Computed values

[HSE06] WTiSi2 [Imm2, #44]: lowest optical phonon at the zone centre (negative if imaginary) = 86.42 cm⁻¹
[MACE-MPA-0 (machine-learned potential)] Ti2Ru2C3 [C2/m, #12]: lowest optical phonon at the zone centre (negative if imaginary) = 137.6 cm⁻¹